DFT results

Q: What does rev-vdW-DF2 give for CH$_2$C(C)CH$_2$* + O* -> CH$_2$C(C)CH* + OH* on Ru (10$\bar{1}$1) (remark: not checked against measurements)?
A: The reaction energy with each species adsorbed separately is 0.44 eV.

Task: estimate the optB88-vdW//rev-vdW-DF2 result for the reaction step from MoO$_2$I$_2$* and BH$_2$* to MoO$_2$I* and BH$_2$I* on the Mo(321) facet (remark: this method puts whole depositions too far uphill).
Answer: reaction energy with each species adsorbed separately 1.14 eV